MgCdI$_4$, free-standing 2D crystal | WC | computed E$_{gap}$ 2.29 eV
Ag$_3$Cu$_4$Al$_3$ [#156], (0001) plane strained biaxially by +4.5% | PET-MAD-S 1.6 (machine-learned potential) | E(ε) − E(0) 26.83 meV per atom | average of the two in-plane principal stresses (tension taken as positive) 5.654 GPa
NiSi2 [Fm-3m], -2.25% uniaxial strain along [110], other dimensions held | GFN1-xTB (tight binding) (remark: without LO-TO splitting) | highest-frequency Γ mode without LO–TO splitting 223 cm^-1
rock-salt titanium(III) nitride, (111) plane strained biaxially by +2.4% | PBEsol | near-Fermi-level density of states (DOS, window half-width ≈ 0.2 eV) 0.423 states/eV per atom | mean magnitude of the group velocity on the Fermi surface 6.947 10⁵ m/s | E(ε) − E(0) 18.28 meV per atom | average of the two in-plane principal stresses (tension taken as positive) 12.94 GPa
Mo$_6$SiAs [#200] | MACE-MPA-0 (machine-learned potential) | wavenumber of the lowest-lying optical phonon at the Brillouin zone centre (negative if imaginary) 103.0 cm^-1
RuHfSr$_2$O$_6$ [P4/mmm] | PBE (remark: doubtful) | near-Fermi-level density of states (DOS, window half-width ≈ 0.2 eV) 0.263 states/eV per atom | electron spin polarization in an energy window around E$_F$ -45.62 % | maximum atom-resolved spin moment 1.413 Bohr magnetons
TaMnB$_2$ [#38], (010) plane strained biaxially by +0.75% | PBEsol | net spin moment 0.44 μ_B/atom
YGa$_5$ [#191] | MACE-MPA-0 (machine-learned potential) | volume per atom 20.1 Å³/atom